Calculated properties

crystal  case  functional  result
H(ads) on Ir(111) predosed with Si to 15.5 atoms per nm²  1.61 nm² surface supercell  rev-vdW-DF2  net QTAIM charge on the adsorbate -0.58 e; Δφ on adsorption -0.07 eV; highest harmonic vibrational frequency of the adsorbate 2114 cm^-1
H2 on hydroxylated monoclinic HfO2(-111) with 2.3 terminal and 2.3 bridging OH per nm²  0.76 intact molecules per nm²  r2SCAN+rVV10  net atoms-in-molecules (Bader) charge on the adsorbate 0.01 e; ΔE_vac on adsorption -0.08 eV
EtI adsorbed on Si(100)-(2×1), with one OH and one H on each dimer, and every OH on the same side of the row  coverage 0.85 per nm², intact  r2SCAN+rVV10  net atoms-in-molecules (Bader) charge on the adsorbate 0.05 e; ΔE_vac on adsorption -0.19 eV
Si(CH3)3 adsorbed on Mo(110)  -  rev-vdW-DF2  net QTAIM charge on the adsorbate -0.33 e; ΔWF on adsorption, 1.12 nm² per adsorbate -0.66 eV; highest harmonic vibrational frequency of the adsorbate 3029 cm^-1